{"formula": "rhombohedral BiCa2S", "sg": "R-3m, No. 166", "case": "P substituting for S, sublattice concentration 1/7", "xc": "MVS", "average DOS within approximately ±0.4 eV of the Fermi level [states/eV per atom]": 0.079}
{"formula": "(110) monoclinic CaPZn surface", "sg": "C2/m, No. 12", "case": "7.4-Å-thick slab", "xc": "HSEsol", "ionization potential [eV]": 3.92}
{"formula": "monoclinic Ag2BaSb2Se6Sr", "sg": "Pm, No. 6", "xc": "PET-OMat-S+D3(BJ) (machine-learned potential)", "volume [Å3/atom]": 26.3}
{"formula": "antiperovskite AlCTi3", "xc": "HSE06", "average DOS within approximately ±0.4 eV of the Fermi level [states/eV per atom]": 0.456}
{"formula": "CdZnSn2As4", "sg": "I-4", "case": "neutral Sn-on-As antisite, 40-atom cell, from the pure elements", "xc": "LDA", "remark": "doubtful: it includes the strain energy of another functional's geometry", "energy of formation [eV]": 0.81}
{"formula": "(0001) hexagonal Mg4Zn3 surface", "sg": "P63/m, No. 176", "case": "9.2-Å-thick slab", "xc": "HSE06", "remark": "doubtful: it includes the strain energy of another functional's geometry", "surface energy γ [J/m^2]": 0.65}
{"formula": "(110) tetragonal NbZn5Zr4 surface", "sg": "P4/mmm, No. 123", "case": "7.1-Å-thick slab", "xc": "optB88-vdW", "work function Φ [eV]": 4.29}
{"formula": "(110) orthorhombic Ga2Pd2PtRh surface", "sg": "Pmc21, No. 26", "case": "3.6-Å-thick slab", "xc": "PBEsol", "work function Φ [eV]": 4.85}
{"formula": "BiSbSeTe2", "sg": "R-3m", "xc": "HSE06+D3(BJ)", "remark": "doubtful: it includes the strain energy of another functional's geometry", "ΔH_f [eV per atom]": -0.24}
{"formula": "MoS4V", "case": "neutral S monovacancy (next to 2 Mo and 1 V) in a sheet, simulation box of 36 atoms", "xc": "LDA", "average DOS within approximately ±0.4 eV of the Fermi level [states/eV per atom]": 0.439}
{"formula": "hexagonal CuLa3S7Si", "sg": "P63, No. 173", "case": "In substituting for Si, sublattice concentration 1/4", "xc": "HSE06", "energy of substitution [eV]": 2.39}
{"formula": "triclinic As3BiLa6Te2", "sg": "P-1, No. 2", "xc": "HISS", "average DOS within approximately ±0.4 eV of the Fermi level [states/eV per atom]": 0.303}
{"formula": "monoclinic PSe3Sr", "sg": "P21/c, No. 14", "case": "S substituting for Se (site 2 of 3), sublattice concentration 1/24", "xc": "HSE06", "theoretical widest band gap in the vicinity of the Fermi level [eV]": 3.241, "theoretical HOMO-LUMO gap [eV]": 3.241}
{"formula": "monoclinic Pt4S2Se3Te3", "sg": "Cm, No. 8", "case": "2D sheet, 2-layer slab", "xc": "r2SCAN", "remark": "doubtful", "work function Φ [eV]": 4.22}
{"formula": "(110) tetragonal Ir3MgNb2 surface", "sg": "P4/mmm, No. 123", "case": "8.2-Å-thick slab", "xc": "PBEsol", "surface energy γ [J/m^2]": 2.57}
{"formula": "GdSI", "sg": "Pmmn", "xc": "r2SCAN+D3(BJ)", "total magnetic moment per atom [μB/atom]": 2.33}
{"formula": "orthorhombic CdCu2S4Si", "sg": "Pmn21, No. 31", "case": "Ge substituting for Cu, sublattice concentration 1/8", "xc": "r2SCAN+D3(BJ)", "remark": "doubtful: it includes the strain energy of another functional's geometry", "energy of substitution [eV]": 2.83}
{"formula": "tetragonal NbO6Ta2", "sg": "P42/mnm, No. 136", "case": "neutral Ta monovacancy, simulation box of 36 atoms", "xc": "r2SCAN", "mean outward displacement of first-shell atoms from the defect site [Å]": 0.163, "maximum host-atom displacement Δr_max [Å]": 0.383}
{"formula": "Al6BAs7", "sg": "R3m", "case": "Pb substituting for Al (site 2 of 6), 1 in 24", "xc": "r2SCAN", "remark": "doubtful: the moment doesn't fit the electron count, so bands are partly filled on this k-mesh", "net magnetic moment of the simulation cell (spin only) [Bohr magnetons]": 0.556, "largest single-site spin moment (m_max) [Bohr magnetons]": 0.076}
{"formula": "orthorhombic AsMgRu", "sg": "Pnma, No. 62", "case": "neutral N at an interstitial site, 24-atom simulation cell, with respect to the elemental phases", "xc": "HSE06", "remark": "doubtful: it includes the strain energy of another functional's geometry", "energy of formation [eV]": 1.36}
{"formula": "monoclinic Ag5Ba2LaS6", "sg": "C2/m, No. 12", "case": "Te substituting for S (next to 5 Ag), sublattice concentration 1/12", "xc": "PBEsol", "remark": "doubtful: it relaxed to a cell whose proportions differ from the given one's by over 8%", "energy of substitution [eV]": 0.65}
{"formula": "(110) monoclinic Bi2GaIn6 surface", "sg": "C2/m, No. 12", "case": "9.3-Å-thick slab", "xc": "r2SCAN+D4+SOC", "work function Φ [eV]": 3.94}
{"formula": "Ru2CuO6", "sg": "P42/mnm", "case": "(100) surface, 6.7 Å film", "xc": "BEEF-vdW", "average DOS within approximately ±0.2 eV of the Fermi level [states/eV per atom]": 0.662}
{"formula": "rhombohedral Bi2GeTe4", "sg": "R-3m, No. 166", "case": "Ca substituting for Bi, sublattice concentration 1/8", "xc": "rVV10", "energy of substitution [eV]": -2.13}